{"formula": "C2FeNb4", "sg": "Cmcm", "xc": "DFT (r2SCAN)", "volume [Å³ per atom]": 14}
{"formula": "CoFe4Pd15", "sg": "P4/mmm", "xc": "DFT (r2SCAN)", "volume [Å³ per atom]": 14}
{"formula": "La2SbSe", "sg": "R-3m", "xc": "r2SCAN+rVV10", "volume [Å³ per atom]": 31}
{"formula": "La3Ga5TaO14", "sg": "P321", "xc": "DFT (r2SCAN)", "volume [Å³ per atom]": 13}
{"formula": "C12H16N2O2S", "sg": "P-1", "xc": "r2SCAN+rVV10", "volume [Å³ per atom]": 9}
{"formula": "Pt12WZn3", "sg": "P4/mmm", "xc": "DFT (r2SCAN)", "volume [Å³ per atom]": 15}
{"formula": "AtC2Ca2", "sg": "C2/c", "xc": "DFT (r2SCAN)", "volume [Å³ per atom]": 23}
{"formula": "Fe2Nb8PdSb4", "sg": "I-42m", "xc": "DFT (r2SCAN)", "volume [Å³ per atom]": 18}
{"formula": "InN2SSc4", "sg": "P-6m2", "xc": "DFT (r2SCAN)", "volume [Å³ per atom]": 16}
{"formula": "Li3MnO12Sb4", "sg": "P1", "xc": "r2SCAN+U", "volume [Å³ per atom]": 11}
{"formula": "BiMgPd2", "sg": "P4/mmm", "xc": "DFT (r2SCAN)", "volume [Å³ per atom]": 18}
{"formula": "C10H13N3O", "sg": "P-1", "xc": "r2SCAN+rVV10", "volume [Å³ per atom]": 9}